Computed values

S at the Σ19(331)[1-10] STGB in fcc Cu, substitutional at the most open Cu site, one solute per 1.11 nm² / r²SCAN (remark: this method missed its lab check) / segregation energy relative to a substitutional site in bulk Cu (negative = favorable segregation): -0.60 eV
Nb at the coincidence interface of Cu(111) with β-Si3N4(0001), one solute atom per 0.50 nm², matched at 9:1 surface cells, rotated by 0°, Si3N4 strained by -0.3% and -0.3% / GGA-PBEsol (remark: not checked against measurements; an idealized interface, with no sites tried inside the Si3N4) / segregation energy at the most stable site, relative to a substitutional site in bulk Cu (negative = favorable segregation): -0.50 eV
interfacial Ru in the Cu(111)/Ta-TaN(0001) coincidence interface (Ta-terminated TaN, WC structure type), interfacial solute density of one atom per 0.66 nm², 4:3 surface cells in coincidence at 30°, TaN side strained by -0.6% and -0.6% / GGA-PBEsol (remark: not checked against measurements; an idealized interface, with no sites tried inside the TaN) / segregation energy at the most stable site, relative to a substitutional site in bulk Cu (negative = favorable segregation): -1.02 eV
Ti at the coincidence interface of Cu(001) with TiN(001), one solute atom per 0.83 nm², matched at 13:9 surface cells, rotated by 33.7°, TiN strained by 1.5% and 1.5% / GGA-PBEsol (remark: not checked against measurements; an idealized interface, with no sites tried inside the TiN) / segregation energy at the most stable site, relative to a substitutional site in bulk Cu (negative = favorable segregation): -1.13 eV